We ran r2SCAN meta-GGA on In2PSb (space group R3m) and found that its cell volume per atom is 30.3 Å3/atom.
We ran GGA-PBEsol on MgMo2S4 (space group Fd-3m) and found that its calculated band-gap energy is 0.00 eV.
When Co2Ge2Si (space group P-3m1) is calculated with GGA-PBEsol, the bulk resistivity × MFP, basal plane is 17.25 10⁻¹⁶ Ω m², the c-axis resistivity–mean free path product is 15.83 10⁻¹⁶ Ω m², the Poisson's ratio (Voigt–Reuss–Hill average) is 0.353, the vL (polycrystal) is 5.642 km s⁻¹, the transverse sound velocity vt of the polycrystalline aggregate is 2.689 km s⁻¹ and the Debye temperature ΘD from the average sound velocity is 384.7 K.
When NbOsAs (space group F-43m, cubic) is calculated with TPSSh, the cell volume per atom is 17.7 Å3/atom.
We ran GGA-PBEsol on ordered Mg0.25Zn0.75S0.25Te0.75 (space group Pmm2, orthorhombic) and found that its bulk elastic modulus is 51 GPa.
We ran HSE06 hybrid DFT on ordered Sc0.75In0.25N (space group Pm-3m, cubic) (at p = 2.5 GPa) and found that its calculated Eg (direct) is 1.784 eV.
We ran DFT-LDA on SrGa2O4 (space group C2, monoclinic) and found that its hole effective mass mh* harmonically averaged over directions is 1.247 m_e.
We ran r2SCAN meta-GGA on Mg2ZnPb3Se3Te3 (space group P31m, trigonal) and found that its electron effective mass m* is 0.21 m_e.